Simulation summary

| Compound | Symmetry | System | Method | Remark | Isotropic hyperfine parameter a for zirconium-91 [MHz] |
|---|---|---|---|---|---|
| monoclinic ZrO2 | P21/c, no. 14 | Se atom occupying an O lattice site (SeO), charge +3, spin 1/2, on the O site with 3 Zr at a mean 2.09 Å, about C1 symmetry, nucleus: Zr with 6 O at 2.03 to 2.33 Å and 1 Se at 2.98 Å, 2.98 Å from the atom with the most spin | r²SCAN on HSE06 geometries | this charge is never the stable one; the isotropic part is numerically unsure by about 3 MHz; the isotropic part lacks core polarization; in a test radical the isotropic part was over 25% off the all-electron value | -8.28 |